Compound	Space group	System	Method	Remark	Result
free-standing (010) slab of nonpolar orthorhombic (Pbcn) Hf0.5Zr0.5O2 with 6 cation layers	-	Miller indices referred to a 4.9 × 5.7 × 5.2 Å cell, alternating Hf and Zr planes, 1 H2O adsorbed per 26 Å² cell on each surface	LDA on r2SCAN+rVV10 geometries	not checked against measurements; it may have no barrier to the lower form; sensitive to the arrangement of H; only metastable	magnitude of the vacuum potential step across the slab 0.48 eV
PtAl2	Fm-3m	Br trapped at a vacancy of Pt, Br next to 8 Al, including the vacancy's formation, Br taken from HBr with release of H2, removed Pt referred to the pure element	r²SCAN	not checked against measurements	solution energy E_sol excluding zero-point energy 3.08 eV; ZPE-corrected solution energy 3.07 eV
zinc-blende GaSb	F-43m	Ga on Sb's site next to interstitial H, in its lowest form at each charge	r²SCAN	not checked against measurements	minimum principal component of the elastic dipole tensor, charge state -1, Fermi level at the valence band maximum (positive for expansion) -0.2 eV; intermediate principal value of the elastic dipole tensor (positive = expansive) for charge state -1, Fermi level at the VBM -0.2 eV; P_1 in the -1 charge state for E_F = E_v (elastic dipole principal values ordered P_1 ≥ P_2 ≥ P_3, positive for dilatation of the crystal) 1.6 eV
gas-phase formation of BBr2NHN(CH3)2 and HBr from BBr3 and (CH3)2NNH2 by protonolysis	-	-	r2SCAN-D4//ωB97X-D3(BJ)	the same calculation in ωB97M-V missed its lab check on activation energies	enthalpy barrier at 298 K with respect to the free reactants on the singlet potential energy surface -20.4 kJ/mol
(10-10) surface of LaCl3	-	reaction La* + 3 Cl* + 2 CH3COOH(g) → La vacancy + LaCl(CH3COO)2(g) + 2 HCl(g) at a top La atom (originally bonded to 8 Cl), A = 1.96 nm² per surface cell	RPBE//r2SCAN+rVV10	r2SCAN+rVV10 missed its lab check on which materials etch	energy change of the overall reaction per etched atom 2.00 eV
4H-SiC	P63mc	(Mg(Si) + P(Si)) complex, 4H polytype, charge 0, spin 1/2, on the quasi-cubic site of Si and the quasi-cubic site of Si, about C1 symmetry, nucleus: Si with 4 C at 1.85 to 1.91 Å, 1.85 Å from the atom with the most spin	PBEsol on HSE06 geometries	the isotropic part lacks core polarization	²⁹Si isotropic hf coupling (A_xx + A_yy + A_zz)/3 17.3 MHz; ²⁹Si anisotropic hyperfine parameter b (with A∥ = a + 2b) 0.22 MHz
Al-site Zn at the [1-10] symmetric tilt Σ3 (111) grain boundary in CsCl-type RhAl	-	solute concentration at the boundary of 1 atom/0.61 nm²	RPBE	not checked against measurements	minimum segregation energy over all sites, relative to a substitutional site in bulk RhAl (negative if bound) -0.12 eV
hydroxylated wurtzite ZnO(0001) with a bridging OH density of 5.6 × 10¹⁴ cm⁻²	-	Si atom (in H8NSi3; bonded to 2 H and N, and to O of the surface; Si-N 1.76 Å, Si-surface O 1.69 Å) of reacted trisilylamine (split into H8NSi3 (on O and Zn) and H (on Zn)), coverage 0.92 × 10¹⁴ cm⁻²	r2SCAN+rVV10	the slab has an unscreened polarization field; other products may be lower	r(Si-H) 1.48 angstrom; vertical distance above the highest heavy atom of the adsorbate-free surface 1.4 angstrom
α-cristobalite SiO2(101) with 4.9 NH2 per nm²	-	etch step (*O)Si(OH)3 + H2O(g) → *OH + Si(OH)4(g) (H2O breaking the last Si-O back bond; once the site has reacted with 2 H2O), 1.63 nm² slab model	r2SCAN+rVV10	the surface is metastable, as it has a lower form; charges from the smooth valence density	partial charge (Bader) on the reacting silicon at the transition state 3.21 e; partial charge (Bader) on the reacting hydrogen at the transition state 0.66 e
an adlayer of vtms on Al/Cu-terminated θ-CuAl2(101)	-	1.41 nm² cell, vtms: vinyltrimethylsilane, SiC5H12	optB88-vdW//rev-vdW-DF2	not checked against measurements; a forced packing, past saturation	mean adsorption energy per adsorbate at 3.6 per nm² (negative values mean binding) -0.57 eV
octafluorocyclobutane adsorbed on hydroxylated bixbyite In2O3(111), with 3.4 bridging OH per nm²	-	not dissociated, surface concentration 0.56E14 cm-2	r2SCAN+rVV10	-	sum of the net atomic Bader charges over the adsorbate -0.05 e; VL shift upon adsorption 0.06 eV
WH2Br3 + SiH4 → WH3Br2 + SiH3Br (gas-phase ligand exchange)	-	-	PW6B95-D3(BJ)//ωB97X-D3(BJ)	not checked against measurements; strong spin-orbit coupling is left out	Δ_rH(298 K) 37.9 kJ/mol
reaction Ti(CH3CH(CH3)O)4(g) → Ti(s) + 4 C2H2(g) + 4 CO(g) + 10 H2(g)	-	-	rev-vdW-DF2	this method missed its lab check, putting depositions too far uphill	reaction energy (electronic) 24.78 eV; ΔG at 200 °C with each gas at 1 bar 10.69 eV; ΔG at 300 °C with each gas at 1 bar 8.33 eV; ΔG at 400 °C with each gas at 1 bar 5.95 eV
the transition state of the gas-phase silylation SiH3N(CH3)2 + Si2Cl6 → CH3N(CH3)SiH2SiCl3 + SiHCl3	-	singlet path	ωB97X-D3(BJ)	-	distance between the Si and H atoms of the bond being broken 1.77 angstrom; Mayer bond order of the breaking Si–H bond 0.28; d(Si–Si) of the breaking bond 2.77 angstrom; Mayer bond order of the breaking Si-Si bond 0.42; Si···Si distance (forming bond) 2.69 angstrom; Mayer BO (Si-Si, forming) 0.44
alpha-Al2O3	-	(N(O) + Zr(Al)) complex, charge 0, atom: Zr with 1 N at 1.91 Å and 5 O at 2.01 to 2.24 Å, part of the defect	r2SCAN ΔSCF	such values missed their lab check, which had only other elements	Zr 3d XPS chemical shift vs. Zr on the Al site (q = +1) -1.60 eV; initial-state component of the Zr 3d XPS chemical shift, referenced to zirconium substituting for aluminum in the +1 charge state -1.51 eV; final-state relaxation contribution to the Zr 3d BE shift (reference: Zr on the Al sublattice at charge +1) -0.09 eV
one Au adatom on the Ir(111) surface biaxially compressed by 3%	-	-	r2SCAN+rVV10	this method missed its lab check on metal adatoms	E_ads (vs. isolated atom, negative = bound) -3.307 eV
bare m-HfO2(-111) surface	-	C atom (bonded to 2 H, C and S) of intact adsorbed BuSH, coverage 0.76 × 10¹⁴ cm⁻²	r2SCAN ΔSCF on r2SCAN+rVV10 geometries	its lab check passed, but had no case like this	C 1s BE (vs. E_vac of the adsorbate-free surface, one-point calibration to experiment) 290.78 eV
amorphous In-Ga-O with In:Ga = 2:1	-	O atom (bonded to 2 In and 2 Ga at 1.85 to 2.34 Å), quenched structure 6, no defects	LAK on r2SCAN geometries	such values missed their lab check; a learned potential made the glass	oxygen-17 quadrupolar coupling C_Q 3.30 MHz
bare Si(100), with buckled dimers (p(2×2))	-	reaction CoCp2 → Co(C5H5)* + C5H5* (dissociative adsorption), lateral cell area of 1.18 nm²	RPBE//r2SCAN+rVV10	r2SCAN+rVV10 missed its lab check on barriers; a lower path may exist; its electronic state is in doubt; the saddle covers only part of the step	surface reaction barrier from the adsorbed reactant, E_act 1.22 eV; transition-state energy relative to the separated reactants 0.32 eV
amorphous InGaZnO_x (In/Ga/Zn molar ratio 1/3/6)	-	Zn atom (bonded to 4 O; 3.24 Å from the defect) at an O vacancy holding one H (charge +1; as H on metal; the missing O was bonded to 4 Zn; nearest metals Zn at 2.0 Å, Zn at 2.0 Å, Zn at 2.9 Å, Zn at 2.9 Å and Zn at 3.3 Å)	HSE06 on r2SCAN geometries	such values missed their lab check; a learned potential made the glass	⁶⁷Zn quadrupolar coupling constant C_Q 22.2 MHz
N-vacancy defect near the interface of pseudomorphically strained Al0.25Ga0.75N on GaN(0001)	-	3.5 Å into the Al0.25Ga0.75N from interface 1, the Ga face, (0001), of GaN against Al0.25Ga0.75N, total charge +2, reaction: H in the N vacancy → the vacancy + H on a nearby anion	r2SCAN + transition-state theory with a kT/h prefactor	one path at one site in one model; not checked against measurements	log10 of the forward rate constant (s⁻¹) from the ZPE-corrected barrier at 125 °C -14.6; log10 of the forward rate constant (s⁻¹) from the ZPE-corrected barrier at 400 °C -3.1; decadic logarithm of the ZPVE-corrected rate constant of the reverse reaction in s⁻¹ at 125 °C 5.7; decadic logarithm of the ZPVE-corrected rate constant of the reverse reaction in s⁻¹ at 400 °C 8.9
monoclinic ZrO2	-	(Cl(O) + Y(Zr)) complex, charge -1, spin 1/2, on the O site with 3 Zr at a mean 2.09 Å, about C1 symmetry, nucleus: Zr with 7 O at 2.00 to 2.34 Å, 3.29 Å from the atom with the most spin	r2SCAN on HSE06 geometries	hardly checked against measurements for such a metal; the orbital term is left out, and may be large; the isotropic part lacks core polarization; in a test radical the isotropic part was over 25% off the all-electron value	axial hyperfine parameter b of ⁹¹Zr (defined by A∥ = a + 2b) -0.49 MHz
isolated Au adatom at a close-packed step edge of Nb(110)	-	-	transition-state theory on r2SCAN+rVV10 with PBEsol's prefactor	this method missed its lab check on barriers; the program warned about an electronic state; the slab's magnetism may be an artefact	terrace hopping rate per path at 25 °C 230000 s⁻¹; terrace hopping rate per path at 100 °C 4.8e+06 s⁻¹; terrace hopping rate per path at 250 °C 1.5e+08 s⁻¹; terrace hopping rate per path at 400 °C 1e+09 s⁻¹
H-covered Ru(0001) (θ = 1 ML, fcc sites)	-	Si atom (in a molecule with no bond to the surface; bonded to N and 3 C) of intact adsorbed SiMe3(NMe2), coverage 0.99 × 10¹⁴ cm⁻²	r2SCAN+rVV10	-	r(Si-N) 1.76 angstrom; smallest bond length d(Si–C) 1.86 angstrom; largest bonded Si–C distance 1.88 angstrom; vertical distance above the highest heavy atom of the adsorbate-free surface 4.5 angstrom
the gas-phase protolysis MoHCp(CO)3 + HCOOH → MoH(HCOO)(CO)3 + CpH	-	-	r2SCAN-D4//ωB97X-D3(BJ)	the same calculation in ωB97M-V missed its lab check on activation energies	enthalpy barrier at 298 K with respect to the free reactants on the singlet potential energy surface 136.9 kJ/mol
N_O near the a-SiO2/a-InGaZnO4 interface (model 2)	-	3.5 Å into the a-InGaZnO4 from interface 1	HISS	one site in one model; one charge is only metastable; the glass itself may hold the carrier; includes a wider rearrangement of the stack; an unsure charge correction; the same calculation in HSE06 missed its lab check	trap energy E_T − E_V for the +4/+3 transition, with respect to the a-InGaZnO4 valence band 3.69 eV
clean Al(100) + 3.1 O/nm²	-	recoil ejection of O from the surface, single trajectory, topmost O bonded to 3 Al atoms of the slab and given 10.07 eV of kinetic energy along the outward normal, 1.27 nm² supercell, T = 0 K	r2SCAN molecular dynamics	-	increase in potential energy at t = 4.98 fs 1.15 eV; increase in potential energy at t = 10.54 fs 3.60 eV; increase in potential energy at t = 16.14 fs 5.45 eV; increase in potential energy at t = 24.48 fs 6.56 eV; increase in potential energy at t = 34.44 fs 7.19 eV; increase in potential energy at t = 44.01 fs 7.63 eV
H2O2 on the (111) surface of rhodium precovered with 11.9 oxygen atoms per nm²	-	lateral cell area: 1.01 nm²	rev-vdW-DF2	-	Bader net charge Q_ads 0.13 e; work function shift upon adsorption -0.43 eV; top harmonic vibrational frequency of the adsorbed species 3504 cm-1
amorphous Ga-Zn-O with Ga:Zn = 5:1	-	O atom (bonded to 2 Ga and 1 Zn; 3.43 Å from the defect) at an O vacancy holding one H (charge +1; as H on metal; the missing O was bonded to 3 Ga; nearest metals Ga at 1.6 Å, Ga at 1.9 Å, Ga at 2.3 Å, Ga at 3.2 Å and Ga at 3.6 Å)	r²SCAN	not checked against measurements; a learned potential made the glass; includes a lasting rearrangement of the glass; without the cell's charged background, about 0.2 eV higher per unit of positive charge; with the core hole its sign may differ	initial-state chemical shift of the O 1s binding energy from its mean in the defect-free film 0.06 eV; initial-state oxygen 1s core-electron binding energy minus that of the same atom without the defect 0.06 eV
the aqueous equilibrium [Pb(C2H3N3)(H2O)5]²⁺ + C2H3N3 ⇌ [Pb(C2H3N3)2(H2O)3]²⁺ + 2 H2O	-	ligand, in any protonation state: 1,2,4-triazole	ωB97M-V/SMD//B3LYP-D4 with no outer waters	this method missed its lab check; the method's mean absolute error on like measurements is 9.3 log units	common logarithm of the equilibrium binding constant at 25 °C -0.8; standard-state reaction Gibbs free energy (25 °C) 4.4 kJ/mol
TiTaN2	I41/amd	fluorine trapped by the nitrogen vacancy, F next to 3 Ta, 3 Ti and 12 N	r²SCAN	the real crystal is probably full of vacancies, unlike this ideal one; rough, from a coarse k-mesh	defect relaxation volume 5.4 Å³
symmetric Σ9 (221)[1-10] tilt boundary with Sn-for-Ni substitution in NiAl (CsCl prototype)	-	1.35 at/nm² of solute	RPBE	not checked against measurements; a lower structure may exist	segregation energy relative to the equivalent site in bulk NiAl (negative if bound), most stable site -1.70 eV